Relaxed structures from a DFT study of the aqueous cleavage of the Sn-O bond of Sn(OH)3-OIn(OH)2(H2O) (a cluster model of an oxide of In, Ga, Zn or Sn, such as IGZO or ITO) by F⁻; 3 further explicit waters

They can include metastable forms and fragments. Learned potentials proposed many of the starting structures.

An intermediate (1 F, 13 H, 1 In, 10 O and 1 Sn atoms, charge -1, singlet), relaxed in B3LYP-D4 in a continuum of water:
26
pbc="F F F"
O 0.528 -1.032 1.793
In 1.616 0.501 0.535
O 2.283 2.147 -0.581
O 1.761 -1.021 -1.135
O -0.417 0.948 -0.133
Sn -1.97 -0.241 -0.996
O -3.349 0.745 0.158
O -0.569 -1.241 -2.171
O -1.544 -1.68 0.452
F -2.029 1.225 -2.433
O -3.554 -1.244 -1.832
O 1.131 1.904 2.368
O 3.341 -0.202 1.495
H -0.547 -0.855 -3.06
H 3.22 2.302 -0.396
H 2.036 -1.895 -0.816
H 0.843 -1.148 -1.577
H -2.895 1.367 0.745
H 1.07 -1.822 1.945
H -0.314 -1.345 1.292
H -3.226 -1.898 -2.467
H 0.612 2.682 2.103
H 0.585 1.455 3.035
H 4.101 0.32 1.199
H -2.302 -1.785 1.047
H -0.41 1.812 -0.573

The products' complex (1 F, 13 H, 1 In, 10 O and 1 Sn atoms, charge -1, singlet), relaxed in B3LYP-D4 in a continuum of water:
26
pbc="F F F"
O 0.658 0.655 -2.086
In -0.248 2.327 -1.007
O 0.517 4.235 -0.827
O -1.686 2.635 -2.486
O 1.336 1.736 0.479
Sn 0.113 -2.039 0.95
O 0.656 -0.267 1.902
O -0.532 -3.761 0.016
O 1.85 -2.884 1.672
F -0.917 -2.597 2.642
O -1.582 -0.982 0.336
O -1.68 1.516 0.447
O 1.044 -1.475 -0.844
H 0.142 0.416 -2.872
H 0.013 4.831 -1.402
H 0.819 -0.236 -1.543
H -2.181 1.815 -2.632
H 1.338 -0.439 2.568
H -1.101 -4.262 0.62
H 1.852 -3.833 1.475
H 1.531 2.462 1.093
H 1.076 0.924 1.062
H -1.44 1.751 1.358
H -1.923 -1.314 -0.508
H 1.991 -1.676 -0.819
H -1.646 0.464 0.406

The reactants' complex (1 F, 13 H, 1 In, 10 O and 1 Sn atoms, charge -1, singlet), relaxed in B3LYP-D4 in a continuum of water:
26
pbc="F F F"
O -1.587 1.263 -2.019
In 0.536 0.519 -1.825
O 0.992 2.116 -0.567
O -0.412 1.155 1.417
O -0.306 -1.048 -0.639
Sn -0.278 -1.084 1.528
O -0.096 -0.884 3.56
O 1.765 -0.917 1.216
O -0.257 -3.124 1.583
F -2.643 1.413 0.232
O 2.525 -0.399 -1.193
O 0.926 0.258 -3.815
O -2.318 -1.081 1.458
H -1.65 2.134 -2.442
H 1.949 2.162 -0.422
H 0.231 1.567 0.751
H -1.318 1.36 1.016
H -0.242 0.038 3.818
H 2.199 -0.447 1.945
H 0.656 -3.446 1.637
H 2.333 -0.639 -0.22
H -1.203 -1.268 -0.939
H -2.05 1.348 -1.102
H 0.143 0.505 -4.331
H -2.616 -0.267 1.001
H 2.721 -1.234 -1.647
